Computed values

| formula | space group | case | functional | remark | result |
|---|---|---|---|---|---|
| zircon-type BiVO4 | - | (110) slab, 5.2 Å film | PBE | - | electron affinity 4.55 eV |
| tetragonal MgGaAlSe4 | I-4, No. 82 | neutral gallium antisite on the aluminum site, 35-atom cell, from the pure elements | AM05 | doubtful: it includes the strain energy of another functional's geometry | formation energy 0.55 eV |